DFT results

Calculations on MgSnGe2As4 (Cm, No. 8) with LDA (remark: doubtful) yield a near-Fermi-level density of states (DOS, window half-width ≈ 0.2 eV) of 0.138 states/eV per atom.